Computed values

triclinic C32H26N2O4 (P-1); rVV10; lattice constant a 4.478 Å; lattice constant b 8.981 Å; lattice constant c 14.22 Å; density 1.510 g/cm³; mean distance to the nearest neighbour 1.181 Å